Computed values

Q: What does r2SCAN give for the (11-20) surface of KO3Cl phase II in R3m (8.6 Å film)?
A: The mean NN distance is 1.752 Å, the film thickness (nucleus to nucleus) is 7.598 Å and the shortest interatomic distance is 1.488 Å.

Task: estimate the PBE+D3(BJ) result for a Br atom occupying a Se lattice site in SbSeI in Pnma, No. 62 (1/8 substitution).
Answer: energy of substitution 0.4 eV

Q: What does PW91 give for the orthorhombic NaO4Cl (001) surface (t_film = 7.1 Å)?
A: The EA is 1.6 eV.

Q: What does PET-MAD-S 1.6 (machine-learned potential) give for TaSnSe4 in P2/m, No. 10 (remark: doubtful: it includes the strain energy of another functional's geometry)?
A: The formation enthalpy is -0.6 eV atom⁻¹.

Task: estimate the PW91 result for the (001) surface plane of austenite (Fe) (t_film = 3.5 Å) (remark: not the ground state; doubtful: it includes the strain energy of another functional's geometry).
Answer: specific surface energy 2.0 J m-2
In experiments on Fe (γ, Fm-3m), the mean surface energy is 2.15 J/m² (high temperature, printed temperature unit doubtful).

Task: estimate the r2SCAN+rVV10 result for the (10-10) surface of WN in P63mc (7.5 Å film).
Answer: density of states N(E) averaged over approximately E_F ± 0.4 eV 0.530 states/eV per atom

Q: What does LAK give for GaBP2 in R3m, No. 160 (remark: doubtful: it includes the strain energy of another functional's geometry)?
A: The formation enthalpy is -0.2 eV atom⁻¹.

Q: What does r2SCAN give for Pt2Ni2SiGe3 in Pm, No. 6?
A: The a-axis length is 5.494 Å, the lattice constant b is 3.566 Å and the cell parameter along the c axis is 5.986 Å.